Computed values

SiO2(101) (α-cristobalite, 4.9 single silanols/nm²), reaction O-SnBr3* + H2O → O-SnBr2(OH)* + HBr (co-reactant's ligand exchange; following O-H* + SnBr4 → O-SnBr3* + HBr; the grafted Sn is bonded to one O of the surface), 1.63 nm² supercell; transition-state theory on RPBE//r2SCAN+rVV10 (remark: r2SCAN+rVV10 missed its lab check on barriers); log10 of the reaction rate per free site (s⁻¹) from the gas phase at 1 Torr and 100 °C: -8.2; log10 of the reaction rate per free site (s⁻¹) from the gas phase at 1 Torr and 200 °C: -6.4; log10 of the reaction rate per free site (s⁻¹) from the gas phase at 1 Torr and 300 °C: -5.2; log10 of the reaction rate per free site (s⁻¹) from the gas phase at 1 Torr and 400 °C: -4.4; common logarithm of the rate coefficient in s⁻¹ for reaction from the adsorbed state at T = 100 °C: 0.0; common logarithm of the rate coefficient in s⁻¹ for reaction from the adsorbed state at T = 200 °C: 2.5